Q: What does r²SCAN give for a (100)-oriented surface of WMoNiP$_3$ (space group C2/m)?
A: The molecular H$_2$S adsorption energy (DFT, r2SCAN) is -1.14 eV.

Task: estimate the r²SCAN result for a (012)-oriented surface of HfRhGe (space group Pnma).
Answer: specific surface energy 2.0 J/m^2